Computed values

With MACE-MPA-0 (machine-learned potential), we obtain for neutral Hᵢ in Sn₂GeSi₅ (Pmm2) (32-atom supercell, elemental reference states) an E_form of 0.7 eV.

Calculations on neutral Vac_Ru in HfTiRuN₃ (P3m1) (24-atom supercell, elemental reference states) with GGA-PBE (remark: doubtful: it includes the strain energy of another functional's geometry) yield an E_form of -2.4 eV.